formula  symmetry  theory  E_form [eV/atom]
ilmenite-type SnZnO3  R-3  r2SCAN+rVV10  -1.79